Calculated properties

Compound; Space group; Case; Functional; DOS near EF (about ±0.4 eV) [states/eV per atom]
YGa6; P4/nbm; neutral Ga vacancy (3-fold site), 28-atom cell; vdW-DF3-opt1; 0.286
tetragonal intermetallic Sr2PdAg3Ga4; P-4m2; -; r²SCAN+SOC; 0.472
Au4In2Sb; P21/m; neutral Au vacancy (8-fold site), 28-atom cell; r2SCAN; 0.387
tetragonal intermetallic MgAuCu2; P4/mmm; neutral vacancy on the magnesium sublattice, simulation box of 32 atoms; r²SCAN+SOC; 0.307